compound & system & theory & remark & result \\
\hline
reaction Ru(EtCp)2* → Ru(cyclo[C(CH2CH3)CCHCHCH])(EtCp)* + H* on Ru(10-15) precovered with 11.8 H per nm² & 1.69 nm² cell & harmonic transition-state theory on r2SCAN+rVV10//rev-vdW-DF2 & the same calculation in rev-vdW-DF2 missed its lab check on clean surfaces' barriers; an adsorbate's ring lies on the surface, and has nearly left its metal; an adsorbed state may be short-lived; may be too fast, as any rise to the separated fragments isn't counted & log10 k_f(200 °C) in s⁻¹ 4.6; log10 k_f(300 °C) in s⁻¹ 6.1; log10 k_f(400 °C) in s⁻¹ 7.3 \\
orthorhombic Hf0.5Zr0.5O2 between W(001) electrodes with 6.0 more O per nm² & O atom (bonded to 1 Zr at 2.12 Å, 2 W at 2.15 to 2.17 Å and 1 La at 2.53 Å; bonded to the added La; 1.5 Å outside the electrode's outer plane that the polarization points towards) at La on Zr's site (2.7 Å into the orthorhombic Hf0.5Zr0.5O2 from the electrode's outer plane that the polarization points towards) in a stack & LAK ΔSCF on r2SCAN geometries & atoms' shifts narrowly missed their lab check; one small model of the interface; the stack has a lower, rebuilt form; includes a wider rearrangement of the stack & ΔE_B(O 1s) relative to the same atom in the defect-free system 0.44 eV \\
tmm adsorbed on Hf/N-terminated HfN(100) & tmm: trimethylenemethane & rev-vdW-DF2 & - & shortest adsorbate-to-substrate C–Hf bond distance 2.41 Å; longest C–C bond in the adsorbed species 1.46 Å \\
amorphous indium-zinc oxide (5:1 In:Zn) & O atom (neighbours In at 2.07 Å (which has 5 O), In at 2.14 Å (5 O), In at 2.17 Å (6 O), In at 2.64 Å (6 O); 2.57 Å from the defect) at an O vacancy with one H 2.8 Å away (charge -1; as H on metal; the missing O was bonded to 3 In; the metals nearest to the vacant site are In at 1.5 Å, In at 1.9 Å, In at 2.3 Å, In at 2.8 Å and In at 3.4 Å) & r2SCAN ΔSCF & not checked against measurements; a learned potential made the glass; metals trap two of the electrons, and in HSE06 such forms are almost never as stable as charge +1; without the cell's charged background, about 0.2 eV higher per unit of positive charge & O 1s core-level binding energy shift relative to the O average in the defect-free film -0.30 eV \\